Computed values

Q: What does r²SCAN+U give for Ca4TiO5 in I-4?
A: The largest atomic moment is 1.30 μB, the magnetisation is 0.00 T and the lead of parallel spins over the best other order is -60 meV per magnetic atom.

Task: estimate the r2SCAN result for V4Si in P-4m2 (remark: the magnetic order is undecided).
Answer: largest atomic moment 0.20 μB, magnetisation 0.09 T, size of the spin polarisation at Fermi level 18 % and lead of parallel spins over the best other order 1 meV per magnetic atom

Q: What does r²SCAN+U give for AgCrVO4 in P1?
A: The largest atomic moment is 2.46 μB, the magnetisation is 0.00 T and the lead of parallel spins over the best other order is -8 meV per magnetic atom.

Task: estimate the r2SCAN result for PdVSe4 in R-3m (remark: the magnetic order is undecided).
Answer: largest atomic moment 1.37 μB, magnetisation 0.10 T, size of the spin polarisation at Fermi level 38 % and lead of parallel spins over the best other order 0.0 meV per magnetic atom

Q: What does r2SCAN give for MnCo3GaAl in P3m1?
A: The largest atomic moment is 3.28 μB, the magnetisation is 0.00 T, the size of the spin polarisation at Fermi level is 0.00 % and the lead of parallel spins over the best other order is -19 meV per magnetic atom.

Task: estimate the r²SCAN+U result for MgNiMnO4 in Cmmm.
Answer: largest atomic moment 2.66 μB, magnetisation 0.00 T and lead of parallel spins over the best other order -25.3 meV per magnetic atom

Task: estimate the r²SCAN+U result for Cs2LiCu3F12 in R-3m.
Answer: largest atomic moment 1.21 μB, magnetisation 0.00 T and lead of parallel spins over the best other order -70 meV per magnetic atom

Task: estimate the r²SCAN+rVV10 result for V2AlAs3 in P63/mmc.
Answer: largest atomic moment 1.70 μB, magnetisation 0.00 T, size of the spin polarisation at Fermi level 0.00 % and lead of parallel spins over the best other order -112 meV per magnetic atom

Task: estimate the r2SCAN result for SrCrCoPdP3 in Pnma.
Answer: largest atomic moment 2.23 μB, magnetisation 0.00 T and size of the spin polarisation at Fermi level 0.00 %

Q: What does r²SCAN+rVV10 give for ZnCr2ZrSe6 in Cm (remark: the magnetic order is undecided)?
A: The largest atomic moment is 3.10 μB, the magnetisation is 0.31 T and the size of the spin polarisation at Fermi level is 80 %.

Q: What does r2SCAN give for Sr2CuNiCoFeN4 in P2?
A: The largest atomic moment is 2.93 μB, the magnetisation is 0.00 T, the size of the spin polarisation at Fermi level is 100 % and the lead of parallel spins over the best other order is -148 meV per magnetic atom.

Q: What does r2SCAN give for In2V3Mo6S18 in P-1?
A: The largest atomic moment is 1.20 μB, the magnetisation is 0.02 T and the size of the spin polarisation at Fermi level is 38 %.

Task: estimate the HSE06 result for trirutile Ta2VO6.
Answer: largest atomic moment 2.18 μB, magnetisation 0.00 T and lead of parallel spins over the best other order -7 meV per magnetic atom

Q: What does r²SCAN+U give for Ti2RuO6 in P-42_1m?
A: The largest atomic moment is 0.98 μB, the magnetisation is 0.00 T and the lead of parallel spins over the best other order is -174 meV per magnetic atom.

Q: What does r2SCAN give for V2AsSe in P-6m2?
A: The largest atomic moment is 1.97 μB, the magnetisation is 0.00 T and the lead of parallel spins over the best other order is -131 meV per magnetic atom.

Q: What does r2SCAN give for Mn3RhB in Pm-3m?
A: The largest atomic moment is 3.13 μB, the magnetisation is 0.00 T, the size of the spin polarisation at Fermi level is 0.00 % and the lead of parallel spins over the best other order is -72 meV per magnetic atom.

Q: What does r2SCAN give for Ni7Fe10TiO24 in C2/m?
A: The largest atomic moment is 3.77 μB, the magnetisation is 0.00 T and the lead of parallel spins over the best other order is -229 meV per magnetic atom.

Q: What does r²SCAN+rVV10 give for Fe2CuAuP2 in P2_1/m?
A: The largest atomic moment is 1.53 μB, the magnetisation is 0.00 T and the size of the spin polarisation at Fermi level is 0.00 %.

Q: What does r²SCAN+U+rVV10 give for FeO(OH)·H2O in Cmc2_1?
A: The largest atomic moment is 3.84 μB, the magnetisation is 0.00 T and the lead of parallel spins over the best other order is -186 meV per magnetic atom.

Task: estimate the r2SCAN result for TiFeRh3ZnAl2 in Pmm2.
Answer: largest atomic moment 2.20 μB, magnetisation 0.00 T, size of the spin polarisation at Fermi level 0.00 % and lead of parallel spins over the best other order -43.7 meV per magnetic atom

Task: estimate the r2SCAN result for Sc2TiSi in Pbcm (remark: the magnetic order is undecided).
Answer: largest atomic moment 0.70 μB, magnetisation 0.02 T, size of the spin polarisation at Fermi level 21 % and lead of parallel spins over the best other order -3 meV per magnetic atom

Q: What does r²SCAN+U give for Ni2MoO5 in P-1?
A: The largest atomic moment is 1.67 μB, the magnetisation is 0.00 T and the lead of parallel spins over the best other order is -6 meV per magnetic atom.

Q: What does r2SCAN give for Ba2In2SnN4 in P4/mmm (remark: the magnetic order is undecided)?
A: The largest atomic moment is 0.07 μB, the magnetisation is 0.06 T, the size of the spin polarisation at Fermi level is 21 % and the lead of parallel spins over the best other order is 4 meV per magnetic atom.

Task: estimate the r2SCAN result for Sc46Ta15Al47 in Fm-3m (remark: the magnetic order is undecided).
Answer: largest atomic moment 0.21 μB, magnetisation 0.01 T and size of the spin polarisation at Fermi level 14 %